1. Zn4Be3Se3Te4 (R3m): DFT-PBEsol me* 0.14 m0
2. CuFeCl3I (P1): DFT-r2SCAN (remark: not the ground state) me* 1.39 m0
3. zirconium molybdate (ZrMo2O8) (C2/m): TASK me* 1.04 m0
4. CuFeBr2I2 (P1), +2% (001) biaxial strain: DFT-HSE06 (remark: doubtful) me* 7.75 m0
5. Ge3Cl2Br4 (P-3m1), +1.2% (0001) biaxial strain: r²SCAN+rVV10 (remark: doubtful: the result may have an error that comes from the set-up or the analysis) me* 0.51 m0
6. K4Li2AlGaP4 (I222), under 2 GPa pressure: DFT-PBEsol me* 0.72 m0
7. NaLiZnTe2 (P3m1), +1.5% biaxial strain in the (0001) plane: DFT-PBEsol me* 0.11 m0
8. Ca5P8 (C2/m), under biaxial strain of +2% in the (001) plane, other dimensions fixed: DFT-PBEsol me* 0.49 m0
9. Ti2NbVO8F2 (Cm), in the Zr2NbVO8F2 lattice: DFT-PBEsol (remark: doubtful) me* 2.08 m0
10. C5FeO5 (C2/c), under 3 GPa pressure: r²SCAN+D3(BJ) (remark: doubtful: two programs disagree under rVV10) me* 3.47 m0
11. SnGe4Te5 (Cm), +1% uniaxial strain along [100]: mBJ (remark: doubtful) me* 0.08 m0
12. r-boron nitride, under 6 GPa pressure: DFT (LDA) me* 0.45 m0
13. C2H6Hg (P21/c), under 1 GPa pressure: r²SCAN+rVV10 me* 0.81 m0
14. ZnSn2O3 (P4mm): rev-vdW-DF2 me* 0.92 m0
15. C4H10N2O2 (Pnma), under biaxial strain of +1.6% in the (100) plane, other dimensions fixed: PBEsol+D3(BJ) me* 2.42 m0
16. Ga5Al3Te3Se5 (P3m1): rev-vdW-DF2 me* 0.12 m0